1. individual Bi atom on the (100) surface of Ta: r2SCAN+rVV10 (remark: this method missed its lab check on barriers) hopping diffusion barrier in the easiest direction 1.766 eV
2. single adatom of Ru on Cu(100) with one quarter of its top-layer sites taken by W: RPBE (remark: not checked against measurements; a lower site may have been missed; the adatom is metastable, as it's lower once it enters or rearranges the surface; it may sink or react before it hops; the adatom is partly embedded, or the surface buckles under it; the added element's arrangement is assumed) hopping diffusion barrier in the easiest direction 0.508 eV, barrier for exchange with a surface atom 0.560 eV
3. lone Pt adatom on 3% biaxially compressed Al(111): r2SCAN+rVV10 (remark: not checked against measurements) hopping diffusion barrier in the easiest direction 0.115 eV, barrier for exchange with a surface atom 0.458 eV
4. a single Pt adatom on bare TiC(100): rev-vdW-DF2 (remark: the same calculation in r2SCAN+rVV10 missed its lab check on barriers) hopping diffusion barrier in the easiest direction 0.397 eV
5. a single S adatom on Mg(0001): r2SCAN+rVV10 (remark: this method missed its lab check on barriers) hopping diffusion barrier in the easiest direction 0.281 eV
6. a single O adatom on bare TaC(100): r2SCAN+rVV10 (remark: this method missed its lab check on barriers) hopping diffusion barrier in the easiest direction 1.317 eV
7. individual Sn atom on the (100) surface of Au: RPBE (remark: the same calculation in r2SCAN+rVV10 missed its lab check on barriers) hopping diffusion barrier in the easiest direction 0.636 eV
8. adsorbed Fe monomer on clean NiSi(010) (Miller indices referred to the Pnma cell with shortest edge b): rev-vdW-DF2 (remark: the same calculation in r2SCAN+rVV10 missed its lab check on barriers; probably depends on the cell's size; functionals disagree on its spin; the thin slab distorts; the surface is metastable, as it has a lower form) hopping diffusion barrier in the easiest direction 1.278 eV, hopping diffusion barrier in the second easiest direction 1.930 eV
9. Ru on 1L 1T-HfSe2 (one adsorbed atom): r2SCAN+rVV10 (remark: this method missed its lab check on barriers; the search for paths was incomplete; assumes that the spin changes freely along the path) hopping diffusion barrier in the easiest direction 0.948 eV
10. individual Bi atom on the (0001) surface of Re: r2SCAN+rVV10 (remark: this method missed its lab check on barriers) hopping diffusion barrier in the easiest direction 0.131 eV
11. a single Si adatom on Hf(0001): r2SCAN+rVV10 (remark: this method missed its lab check on barriers; the slab's magnetism may be an artefact) hopping diffusion barrier in the easiest direction 0.282 eV
12. single Sn adatom on one-layer MoSe2: r2SCAN+rVV10 (remark: this method missed its lab check on barriers) hopping diffusion barrier in the easiest direction 0.193 eV
13. a single Bi adatom on bare β-Mo2N(001): rev-vdW-DF2 (remark: the same calculation in r2SCAN+rVV10 missed its lab check on barriers) hopping diffusion barrier in the easiest direction 1.456 eV
14. single adatom of W on Mo(110) with one quarter of its top-layer sites taken by Ir: r2SCAN+rVV10 (remark: not checked against measurements; the added element's arrangement is assumed) hopping diffusion barrier in the easiest direction 1.384 eV, barrier for exchange with a surface atom 1.784 eV
15. a single Ni adatom on Ir(110): r2SCAN+rVV10 (remark: this method missed its lab check on barriers; the program warned about an electronic state; the slab's magnetism may be an artefact) hopping diffusion barrier in the easiest direction 0.677 eV, hopping diffusion barrier in the second easiest direction 1.340 eV, barrier for exchange with a surface atom 1.219 eV
16. single Pb adatom on the bare Ti termination of TiN(111): rev-vdW-DF2 (remark: the same calculation in r2SCAN+rVV10 missed its lab check on barriers; the search for paths was incomplete; a saddle lies slightly off the traced path; the program warned about an electronic state) hopping diffusion barrier in the easiest direction 0.079 eV
17. individual Si atom on the (111) surface of Pd: RPBE (remark: the same calculation in r2SCAN+rVV10 missed its lab check on barriers; the slab's magnetism may be an artefact) hopping diffusion barrier in the easiest direction 0.219 eV
18. C on 1L 1T-ZrS2 (one adsorbed atom): DFT (PBEsol) (remark: the same calculation in r2SCAN+rVV10 missed its lab check on barriers; the adatom is metastable, as it's lower once it enters or rearranges the surface; it may sink or react before it hops) hopping diffusion barrier in the easiest direction 0.713 eV
19. a single Mn adatom on Rh(111) under 3% of biaxial compression: RPBE (remark: not checked against measurements) hopping diffusion barrier in the easiest direction 0.093 eV
20. a single Cl adatom on Zn(0001): RPBE (remark: the same calculation in r2SCAN+rVV10 missed its lab check on barriers) hopping diffusion barrier in the easiest direction 0.068 eV
21. single Mg adatom on one-layer MoTe2: DFT (PBEsol) (remark: the same calculation in r2SCAN+rVV10 missed its lab check on barriers) hopping diffusion barrier in the easiest direction 0.093 eV
22. individual Al adatom on Ti(0001) at +3% (tensile) in-plane biaxial strain: RPBE (remark: not checked against measurements) hopping diffusion barrier in the easiest direction 0.112 eV
23. B on 1L 1T-HfS2 (one adsorbed atom): DFT (PBEsol) (remark: the same calculation in r2SCAN+rVV10 missed its lab check on barriers) hopping diffusion barrier in the easiest direction 0.823 eV
24. lone C ad-atom directly on InAs(110), with no layer in between: HSE06//r2SCAN+rVV10 (remark: the same calculation in r2SCAN+rVV10 missed its lab check on barriers; the adatom is metastable, as it's lower once it enters or rearranges the surface; it may sink or react before it hops; assumes that the spin changes freely along the path) hopping diffusion barrier in the easiest direction 1.037 eV, hopping diffusion barrier in the second easiest direction 1.652 eV
25. individual Ge atom on the (100) surface of W: r2SCAN+rVV10 (remark: this method missed its lab check on barriers; the slab's magnetism may be an artefact) hopping diffusion barrier in the easiest direction 1.756 eV, hopping diffusion barrier in the second easiest direction 1.905 eV, barrier for exchange with a surface atom 2.330 eV